Crystal & Symmetry & Case & Method & Result \\
\hline
MgZn2S2Se & P3m1 & -1% biaxial strain in the (0001) plane & PBEsol & energy relative to the unstrained cell 1.866 meV/atom; mean in-plane stress, positive in tension -1.299 GPa \\
In4As3Sb & R3m & -1.5% biaxial strain in the (0001) plane & N12 & energy relative to the unstrained cell 4.670 meV/atom; mean in-plane stress, positive in tension -1.669 GPa \\
BaCN2 & R-3m, rhombohedral & biaxial ε_∥ = -1%, (0001) plane & SCAN+rVV10 & energy relative to the unstrained cell 1.127 meV/atom; mean in-plane stress, positive in tension -0.721 GPa \\
PtSrTeO6 & P312, trigonal & biaxial ε_∥ = -4.5%, (0001) plane & MACE-MPA-0 (machine-learned potential) & energy relative to the unstrained cell 47.42 meV/atom; mean in-plane stress, positive in tension -12.04 GPa \\
Bi2CoO6 & P-31m, trigonal & +1.6% [0001] uniaxial strain & r2SCAN & energy relative to the unstrained cell 1.036 meV/atom \\
ordered In0.5Ga0.5P & P3m1, trigonal & -1.5% [1-100] uniaxial strain & PET-OMAD-S (machine-learned potential) & energy relative to the unstrained cell 1.474 meV/atom; uniaxial stress, positive in tension -1.378 GPa \\
cinnabar (HgS) & P3221 & +2% biaxial strain in the (0001) plane & rev-vdW-DF2 & energy relative to the unstrained cell 1.809 meV/atom; mean in-plane stress, positive in tension 0.567 GPa \\
AlBN2 & R3m, rhombohedral & applied [1-100]–[0001] shear of +0.75% & PBEsol & energy relative to the unstrained cell 0.169 meV/atom; shear stress 0.883 GPa \\
SnSi5 & Imm2 & -4.5% uniaxial strain along [001], other dimensions held & PET-OMAD-S (machine-learned potential) & energy relative to the unstrained cell 16.30 meV/atom; uniaxial stress, positive in tension -5.305 GPa \\
Th2N2Se & P-3m1, trigonal & +2% [1-100] uniaxial strain & PBEsol+SOC & energy relative to the unstrained cell 3.596 meV/atom; uniaxial stress, positive in tension 2.964 GPa \\
MgMoN2 & P63/mmc & +4.5% biaxial strain in the (10-10) plane, other dimensions held & r2SCAN+D3(BJ) & energy relative to the unstrained cell 71.31 meV/atom; mean in-plane stress, positive in tension 23.93 GPa \\
tetragonal GaAgS2 & - & biaxial ε_∥ = +3%, (110) plane & LDA & energy relative to the unstrained cell 14.00 meV/atom; mean in-plane stress, positive in tension 3.601 GPa \\
ordered BeCdZn0.5Hg0.5S3 & Cm, monoclinic & applied [100]–[010] shear of +2.25% & PBEsol & energy relative to the unstrained cell 0.560 meV/atom; shear stress 0.396 GPa \\
2H-WS2 & - & biaxial ε_∥ = +2%, (0001) plane & vdW-DF3-opt1 & energy relative to the unstrained cell 12.14 meV/atom; mean in-plane stress, positive in tension 5.530 GPa \\
zincblende GaN & - & biaxial ε_∥ = +2%, (110) plane & r2SCAN & energy relative to the unstrained cell 11.71 meV/atom; mean in-plane stress, positive in tension 8.097 GPa \\
Zn2TeSe & Cm & +0.8% biaxial strain in the (001) plane & MACE-MPA-0 (machine-learned potential) & energy relative to the unstrained cell 0.349 meV/atom; mean in-plane stress, positive in tension 0.222 GPa \\